First-principles data

Crystal, Space group, Method, Result
Cu2Li2KAs2, "R-3m, rhombohedral", r²SCAN, plasma frequency 3.92 eV; RMS Fermi velocity 8.30 ×10⁵ m/s; product of electrical resistivity ρ and carrier mean free path λ 27.0 ×10⁻¹⁶ Ω m²; minimum plasma frequency 0.09 eV; maximum plasma energy ħω_p 4.80 eV; product of bulk resistivity and mean free path (ρ0λ) along the optimal axis 18.0 ×10⁻¹⁶ Ω m²
W3VCs2O12, "R-3m, rhombohedral", r2SCAN+U, VBM offset between the two spin channels 1.77 eV; conduction band edge splitting ΔEc between spin channels 0.32 eV
Mg5PdAg4, P4/mmm, r²SCAN, ε2^inter(3 eV) 4.8; ε2^inter(5 eV) 2.6
Ag6CaSr2, "P6/mmm, hexagonal", r²SCAN, average Bader charge of Sr 1.38 e; average Bader charge of Ca 1.43 e; average Bader charge of Ag -0.70 e
Sn6Ru4Sc, "I-42m, tetragonal", r²SCAN, reflectance trough wavelength 660 nm; dip reflectance 43 %
C21H14BrNO, "P-1, triclinic", r2SCAN+rVV10, distance to the convex hull 256 meV/atom; E_coh 5.35 eV/atom; crystallographic density Dx 1.63 g/cc
Rb2K3InBr6, C2/m, HSE06, theoretical minimum direct band gap 4.11 eV; theoretical energy gap including spin-orbit interaction 4.02 eV
HfCu2Te2S, "C2/m, monoclinic", r²SCAN, incompressibility 50 GPa